Calculations on a Mo-on-Pd substitution (MoPd) in BPd$_2$ [Pnnm] (1 out of 16) with HSE06 yield a substitution energy of 2.1 eV.
With LDA, we obtain for a B-on-P substitution (BP) (site 1 of 2) in La$_5$P$_4$S [C2/m] (1 out of 12) (remark: doubtful: it includes the strain energy of another functional's geometry) a substitution energy of 4.5 eV.
Calculations on an I-on-Br substitution (IBr) in Ag$_3$Br$_2$Cl$_2$ [P-1] (1 out of 10) with PET-MAD-S 1.6 (machine-learned potential) yield a substitution energy of 0.2 eV.
With TM, we obtain for Zn substituting for Si in stannite Cu2HgSiTe4 [I-42m] (1 in 4) (remark: doubtful: it includes the strain energy of another functional's geometry) a substitution energy of 0.0 eV.
Calculations on a Pb-on-Pt substitution (PbPt) in Cu$_3$Pt [Pm-3m] (1 out of 8) with HSE06 yield a substitution energy of 0.9 eV.
Calculations on a Nb-on-Zr substitution (NbZr) in OZr$_3$ [R-3c] (1 out of 24) with mBEEF (remark: doubtful: it includes the strain energy of another functional's geometry) yield a substitution energy of 1.0 eV.
Calculations on a Mo-on-Nb substitution (MoNb) (12-fold site) in Be$_2$Nb$_3$ [P4/mbm] (1 out of 18) with r²SCAN yield a substitution energy of -0.3 eV.
Calculations on a Zn-on-Ge substitution (ZnGe) in BiGe$_2$Ti$_5$ [Fmmm] (1 out of 8) with r2SCAN+SOC (remark: doubtful: it includes the strain energy of another functional's geometry) yield a substitution energy of 1.6 eV.
With r²SCAN, we obtain for an Al-on-Ge substitution (AlGe) in CoGeNi$_3$Si$_3$ [R3] (1 out of 4) a substitution energy of -1.8 eV.
Calculations on a Br-on-Sb substitution (BrSb) in cubic AlSb (1 out of 16) with r2SCAN+D3(BJ)-ATM yield a substitution energy of 2.0 eV.
Calculations on an As-on-Se substitution (AsSe) (site 1 of 3) in Cd$_7$S$_5$Se$_3$Zn [P3m1] (1 out of 9) with PET-OMAD-S (machine-learned potential) yield a substitution energy of 1.8 eV.
With optPBE-vdW, we obtain for a Sn-on-As substitution (SnAs) (next to 1 As and 5 In) in As$_2$GaIn [Amm2] (1 out of 24) (remark: doubtful: it includes the strain energy of another functional's geometry) a substitution energy of 0.3 eV.
With PBEsol, we obtain for S substituting for N (next to 2 Ru) in La2RuN3 [Immm] (1 in 15) a substitution energy of 0.5 eV.
Calculations on Cl substituting for Te (site 2 of 6) in Be3CdZn2Te6 [P3m1] (1 in 24) with HSE06 (remark: doubtful: it includes the strain energy of another functional's geometry) yield a substitution energy of 1.0 eV.
Calculations on a Hf-on-Sc substitution (HfSc) (site 2 of 3) in N$_6$Sc$_5$Y [P4/mmm] (1 out of 20) with PBEsol (remark: doubtful) yield a substitution energy of -0.9 eV.
With PBEsol, we obtain for a Pt-on-Pd substitution (PtPd) in padmaite (BiPdSe) (1 out of 8) a substitution energy of 0.1 eV.
Calculations on a H-on-O substitution (HO) in antifluorite Li$_2$O (1 out of 16) with MACE-MPA-0 (machine-learned potential) yield a substitution energy of 4.8 eV.
With r²SCAN, we obtain for a Te-on-I substitution (TeI) in BiISe [Pnma] (1 out of 8) a substitution energy of 1.7 eV.
Calculations on a Hg-on-Zn substitution (HgZn) in CdSeTeZn [I2$_1$2$_1$2$_1$] (1 out of 8) with PET-OMat-S (machine-learned potential) yield a substitution energy of 0.9 eV.
With LDA, we obtain for a Pb-on-In substitution (PbIn) in Al$_4$GaIn$_2$P$_7$ [Imm2] (1 out of 4) (remark: doubtful: it includes the strain energy of another functional's geometry) a substitution energy of 1.7 eV.
Calculations on a Cr-on-Mo substitution (CrMo) (site 1 of 2) in Mo$_2$S$_8$TiW [P3m1] (1 out of 6) with r²SCAN (remark: doubtful: it includes the strain energy of another functional's geometry) yield a substitution energy of 1.3 eV.
Calculations on a F-on-O substitution (FO) (site 4 of 4) in Cl$_2$MgO$_8$ [P2$_1$/c] (1 out of 32) with HSE06 (remark: doubtful: it includes the strain energy of another functional's geometry) yield a substitution energy of -0.2 eV.
Calculations on a Ga-on-Nb substitution (GaNb) in NbS [P3m1] (1 out of 18) with r²SCAN yield a substitution energy of 2.4 eV.
With PBEsol, we obtain for Ag substituting for Cu in V2PdCu [P4/mmm] (1 in 8) a substitution energy of 0.8 eV.